Calculated properties

With PBE0-D3(BJ)/SMD//B3LYP-D4 with no outer waters, we obtain for the formation of the neutral complex [Sr(C₆H₄O₂)(H₂O)₆] from [Sr(H₂O)₉]²⁺ and C₆H₄O₂²⁻ with release of 3 H₂O in aqueous solution (ligand, in any protonation state: catecholate) (remark: the same calculation in ωB97M-V/SMD missed its lab check; the method's mean absolute error on like measurements is 8.8 log units) a log10 of the stability constant at 25 °C of 14.3.

With PBE0-D3(BJ)/SMD//B3LYP-D4 with 12 explicit outer waters, we obtain for [AuCl(H₂O)₃]²⁺ + Cl⁻ = [AuCl₂(H₂O)₂]⁺ + H₂O in aqueous solution (remark: the same calculation in ωB97M-V/SMD missed its lab check; the method's mean absolute error on like measurements is 2.2 log units) a log10 of the stability constant at 25 °C of 6.4.

Calculations on the aqueous equilibrium [Fe(C2H3O2)(H2O)5]²⁺ + C2H3O2⁻ ⇌ [Fe(C2H3O2)2(H2O)4]⁺ + H2O (ligand, in any protonation state: acetate) with r²SCAN-D4/SMD//B3LYP-D4 with no outer waters (remark: the same calculation in ωB97M-V/SMD missed its lab check; the method's mean absolute error on like measurements is 8.8 log units) yield a log10 of the stability constant at 25 °C of 12.6.

Calculations on the aqueous equilibrium [Co(C3H2O4)(H2O)4] + C3H2O4²⁻ ⇌ [Co(C3H2O4)2(H2O)2]²⁻ + 2 H2O (ligand, in any protonation state: malonate) with PBE0-D3(BJ)/SMD//B3LYP-D4 with no outer waters (remark: the same calculation in ωB97M-V/SMD missed its lab check; the method's mean absolute error on like measurements is 8.8 log units) yield a log10 of the stability constant at 25 °C of 10.0.